1. β-Si3N4 (space group P63/m), Sb on N's site, on the N site with 3 Si neighbours at a mean 1.74 Å, net spin 0 μB at charge +4 and 1 μB at charge +3: DD-r2SCAN (remark: it has rearranged away from the named sites; an unsure charge correction; such values missed their lab check) emission width at 0 K (electron capture at charge +4) 0.52 eV
2. monoclinic HfO2 (space group P21/c), P dopant on an O site (PO), oxygen site having 4 hafnium neighbours, mean distance 2.20 Å, excess of spin-up over spin-down worth 1 μB at charge +4 and 0 μB at charge +3: DD-r2SCAN (remark: it has rearranged away from the named sites; one charge is never the lowest (negative U); such values missed their lab check) emission width at 0 K (electron capture at charge +4) 0.50 eV
3. α-quartz SiO2, H–As complex (H_i–As_Si), net magnetization 1 μB (q = +1), 0 μB (q = 0), metastable geometry for q = 0: r2SCAN (remark: one charge is never the lowest (negative U); such values missed their lab check) emission width at 0 K (electron capture at charge +1) 0.67 eV
4. monoclinic ZrO2 (space group P21/c), Os on Zr's site, net spin 0 μB at charge -2 and 1 μB at charge -3, in a metastable form at charge -2: DD-r2SCAN (remark: a lower electronic state was found; one charge is never the lowest (negative U); one vibration describes it poorly; the host also self-traps holes; such values missed their lab check) emission width at 0 K (hole capture at charge -3) 0.39 eV
5. 4H-SiC, Mo dopant on a Si site (MoSi), at the k site of Si, total magnetic moment 2 μ_B for q = 0 and 3 μ_B for q = -1: HISS (remark: the spin is unsure; such values missed their lab check) emission width at 0 K (hole capture at charge -1) 0.41 eV
6. diamond cubic Si (space group Fd-3m), Se on Si's site next to interstitial O, net spin 0 μB at charge +2 and 1 μB at charge +1: HSE06 (remark: such values missed their lab check) emission width at 0 K (electron capture at charge +2) 0.08 eV, emission width at 0 K (hole capture at charge +1) 0.08 eV
7. alpha-GaN, vacancy–vacancy complex (VN–VGa), total magnetization (μB): 1 for q = -1, 0 for q = -2: HSE06 (remark: such values missed their lab check) emission width at 0 K (electron capture at charge -1) 0.43 eV